Calculated properties

Q: What does PBE0-D3(BJ)/SMD//B3LYP-D4 give for the aqueous cleavage of the Si-N bond of Si(NHSiH3)3-NH2 (a cluster model of silicon nitride) by the HO2⁻ anion with its O-O bond intact (3 further explicit waters, etchant at 1 mol/L, associative path) (remark: this method missed its lab check; ωB97M-V's Si-N barriers are far below those from measured etch rates)?
A: The Gibbs energy barrier at 25 °C (largest rise from the reactants or any minimum reached first) is 41.3 kJ/mol and the log10 of the Eyring rate per bond in s⁻¹ (25 °C, 1 mol/L of etchant) is 5.6.

Q: What does RPBE give for N migration in bulk Mo (remark: the same calculation in r2SCAN missed its lab check)?
A: The activation energy including any defect formation is 0.68 eV.

Task: estimate the DFT-HSE06 result for the N_O–Si_Al pair in alpha-alumina (R-3c) (charge +1, spin 1/2, about C1 symmetry, nucleus: O with 4 Al at 1.85 to 2.02 Å, 2.69 Å from the atom with the most spin).
Answer: net p spin on the atom (in its PAW sphere) 0.026 electrons

Task: estimate the LAK on r2SCAN geometries result for the metal atom (of those within 4 Å) whose 1s level changes most at interstitial H (charge +1) in low-density amorphous structure of InGaZnO4 at 4.75 grams per cubic centimetre (remark: such values missed their lab check; a learned potential made the glass; some sites aren't minima in HSE06; some sites include a lasting rearrangement of the glass).
Answer: size of the quadrupole coupling C_Q of ⁶⁷Zn (mean over 12 sites where that is Zn) 36.8 MHz, size of the quadrupole coupling C_Q of ⁶⁷Zn (lowest of 12 sites where that is Zn) 9.4 MHz, size of the quadrupole coupling C_Q of ⁶⁷Zn (highest of 12 sites where that is Zn) 56.5 MHz, scatter (1σ) of the size of the quadrupole coupling C_Q of ⁶⁷Zn (over 12 sites where that is Zn) 16.9 MHz and size of the quadrupole coupling C_Q of ⁶⁷Zn (mean over the 5 sites where it's bonded to 3 O) 50.8 MHz

Task: estimate the r2SCAN+rVV10 result for the band of the bend of OH bonded to three La (the highest in wavenumber of 3 such; one mode per cell) at the reacting site after the step O-H* + HfCl4 → O-HfCl3* + HCl on hydroxylated hexagonal La2O3(0001) at a coverage of 10.0 OH per nm² (1.2 nm² cell) (remark: such values missed their lab check in r2SCAN+rVV10; one of several forms of this termination; the product may have lower forms).
Answer: harmonic wavenumber 698 cm-1 and harmonic wavenumber with D in place of H 516 cm-1

Q: What does DFT-PBEsol give for C diffusion along the coincidence interface of Mo(110) with Si-terminated 3C-SiC(111) (matched at 6:5 surface cells, rotated by 19.5°, SiC strained by 2.3% and 0.2%) (remark: the same calculation in r2SCAN missed its lab check; an idealized interface)?
A: The migration barrier of the interstitial C (along [-111]) is 1.22 eV and the migration barrier of the interstitial C (along [1-12]) is 1.87 eV.

Task: estimate the harmonic transition-state theory on optB88-vdW//rev-vdW-DF2 result for the reaction AlH3(N(CH3)3)* → AlH2(N(CH3)3)* + H* on Al-terminated γ-TiAl(110) precovered with 8.8 CH3 per nm² (1.37 nm² cell) (remark: the same calculation in rev-vdW-DF2 missed its lab check on clean surfaces' barriers; the surface itself rearranges; counts from the reactant's rearranged layer; the search may have missed a lower arrangement of the layer; may include a further rebuilding of the surface; the layer is metastable; may be too fast, as any rise to the separated fragments isn't counted).
Answer: log10 of the reaction probability per collision from the gas (300 °C, if the layer doesn't block it) -0.1

Q: What does r2SCAN molecular dynamics give for one impact of a neutral 25 eV Ar atom on clean (-111) surface of monoclinic HfO2 (incident at 30° from the normal, on a line that passes 1.97 Å from O 1.0 Å below the top and 0.48 Å from Hf 1.5 Å below the top, slab at 0 K, depths below the host's highest atom, negative above it) (remark: one trajectory, not a mean)?
A: The kinetic energy of the projectile (at 37.4 fs) is 4.97 eV, the kinetic energy of the projectile (at 41.6 fs) is 6.65 eV, the kinetic energy of the projectile (at 59.2 fs) is 13.35 eV, the kinetic energy of the projectile (at 67.3 fs) is 13.39 eV, the kinetic energy of the projectile (at 75.4 fs) is 13.36 eV and the kinetic energy of the projectile (at 91.6 fs) is 13.34 eV.

Q: What does DFT-r2SCAN give for the As_Ga–B_Ga pair in gallium arsenide (charge 0) (remark: such values missed their lab check, which had only other elements; one k-point can split like atoms by about 0.3 eV)?
A: The initial-state Ga 2p binding-energy shift from the perfect crystal (mean over 2 atoms 3.3 Å from the defect's centre) is 0.05 eV, the initial-state Ga 2p binding-energy shift from the perfect crystal (mean over 2 atoms 3.4 Å from the defect's centre) is 0.17 eV, the initial-state Ga 2p binding-energy shift from the perfect crystal (mean over 2 atoms 5.1 Å from the defect's centre) is 0.04 eV, the initial-state Ga 2p binding-energy shift from the perfect crystal (mean over 2 atoms 5.2 Å from the defect's centre) is 0.03 eV, the initial-state Ga 2p binding-energy shift from the perfect crystal (one atom 5.9 Å from the defect's centre) is -0.12 eV and the initial-state Ga 2p binding-energy shift from the perfect crystal (one atom 6.3 Å from the defect's centre) is -0.18 eV.

Task: estimate the DLPNO-CCSD(T)/CBS//B3LYP-D4 plus ωB97M-V/SMD solvation result for the aqueous cleavage of the Si-C bond of SiF3-CH2F (a cluster model of a low-k film, as made or after a plasma) by HF2⁻ (3 further explicit waters, etchant at 1 mol/L, associative path) (remark: this method missed its lab check).
Answer: Gibbs energy of the first intermediate relative to the separated reactants (adduct, 25 °C) -25.4 kJ/mol, Gibbs energy of the second transition state relative to the separated reactants (Si-F forms and H transfer, 25 °C) 3.1 kJ/mol, Gibbs energy of the second intermediate relative to the separated reactants (adduct, 25 °C) -6.6 kJ/mol, Gibbs energy of the third transition state relative to the separated reactants (Si-C breaks and 2 H transfers, 25 °C) 79.8 kJ/mol and Gibbs energy of the product complex relative to the separated reactants (25 °C) -162.7 kJ/mol

Q: What does DD-RSH-CAM give for the Mn_i defect in ordered AlSb0.75As0.25 (P-43m) (an ordered alloy) (remark: a lower state may be missing; this method missed its lab check)?
A: The highest stable charge is 2 e and the lowest stable charge is 0.00 e.

Q: What does DFT-HSE06 give for the B_Mg defect in magnesium oxide (net spin 1 μB at charge 0 and 0 μB at charge -1)?
A: The mass-weighted displacement ΔQ between the charge states (0/-1) is 4.11 amu^½ Å and the largest displacement of an atom between the charge states (0/-1) is 0.63 Å.